Computed values

tetragonal MgCo4Si2 (P42/mnm, tetragonal) was studied in DFT-r2SCAN, where its magnetic moment equals 0.79 μB per atom.
Within DFT-r2SCAN, rhombohedral MgSO3 (R-3, rhombohedral) is found to have a magnetic moment of 0.00 μB per atom.
Within DFT-r2SCAN, orthorhombic Cs2Cd3S4 (Ibam, orthorhombic) is found to have a magnetic moment of 0.00 μB per atom.
tetragonal Cs5Nb14O20 (I4/mmm, tetragonal) was studied in DFT-PBEsol, where its magnetic moment equals 0.00 μB per atom.
Within r2SCANh, AuTi15O32 (P-1) (remark: the magnetic order is undecided) is found to have a magnetic moment of 0.02 μB per atom.
Lu12AlZr10O38(PO4) (Cm) was studied in DFT-r2SCAN, where its magnetic moment equals 0.00 μB per atom.
Within DFT-r2SCAN, monoclinic Si4B4O7N4H2 (Pm, monoclinic) is found to have a magnetic moment of 0.00 μB per atom.
Within DFT-r2SCAN, orthorhombic Mg29Zn8Sc2O40 (Pmm2, orthorhombic) is found to have a magnetic moment of 0.00 μB per atom.
Li3Y4AgSe2S6 (C2/m) was studied in DFT-r2SCAN, where its magnetic moment equals 0.00 μB per atom.
Within DFT-PBEsol, monoclinic Zr7VFeNi7As8 (Pm, monoclinic) (remark: the magnetic order is undecided) is found to have a magnetic moment of 0.00 μB per atom.
Within r2SCAN+rVV10, Ba3AuI5 (P-6m2) is found to have a magnetic moment of 0.00 μB per atom.
trigonal AcO (P-3m1, trigonal) was studied in r2SCAN+rVV10 (remark: the magnetic order is undecided), where its magnetic moment equals 0.06 μB per atom.
Within DFT-r2SCAN, 6H-Ba4Ta2O9 (P63/m, hexagonal) is found to have a magnetic moment of 0.00 μB per atom.
Within DFT-HSE06, hexagonal Ba2Ge5Si3O18 (P-6, hexagonal) is found to have a magnetic moment of 0.00 μB per atom.
Within r2SCAN+rVV10, tetragonal KLiSn2 (I41/acd, tetragonal) is found to have a magnetic moment of 0.00 μB per atom.
Within DFT-HSE06, rhombohedral Ag4Zn4Pt3O12 (R3m, rhombohedral) is found to have a magnetic moment of 0.00 μB per atom.
Within DFT-PBEsol, monoclinic Hf2Te (C2/m, monoclinic) is found to have a magnetic moment of 0.00 μB per atom.
rhombohedral Sr2SeS (R-3m, rhombohedral) was studied in DFT-r2SCAN, where its magnetic moment equals 0.00 μB per atom.
Within DFT-HSE06, LiBe2BS4 (Pmn21) is found to have a magnetic moment of 0.00 μB per atom.
PdZr2N3 (P21/m) was studied in DFT-r2SCAN, where its magnetic moment equals 0.00 μB per atom.
rhombohedral Sn2TeI2 (R-3m, rhombohedral) was studied in HSE06+D3, where its magnetic moment equals 0.00 μB per atom.
Within DFT-r2SCAN, Ti2O (Cmcm) is found to have a magnetic moment of 0.00 μB per atom.
tetragonal Nb3Au (P4/mmm, tetragonal) was studied in DFT-r2SCAN, where its magnetic moment equals 0.00 μB per atom.
monoclinic Ta6C2NCl6 (C2/m, monoclinic) was studied in r2SCAN+rVV10, where its magnetic moment equals 0.00 μB per atom.
Within DFT-r2SCAN, tetragonal W7Mn2Pt3 (P4/mmm, tetragonal) is found to have a magnetic moment of 0.00 μB per atom.
Within DFT-r2SCAN, cubic ThRu (Pm-3m, cubic) is found to have a magnetic moment of 0.00 μB per atom.
tetragonal CaSiAs2 (I-42d, tetragonal) was studied in DFT-r2SCAN, where its magnetic moment equals 0.00 μB per atom.
Within DFT-r2SCAN, monoclinic Sc3Ag2Zn2 (C2/m, monoclinic) is found to have a magnetic moment of 0.00 μB per atom.
TaN (Pm) was studied in revTPSS, where its magnetic moment equals 0.00 μB per atom.
Mg4Co2Rh5As3P3 (P4/mmm) was studied in DFT-r2SCAN, where its magnetic moment equals 0.00 μB per atom.
tetragonal Fe3Pd (P4/nmm, tetragonal) was studied in DFT-r2SCAN, where its magnetic moment equals 2.26 μB per atom.
Within r2SCAN+rVV10, Cs3Sc8Zr4O8N8 (R-3m) is found to have a magnetic moment of 0.00 μB per atom.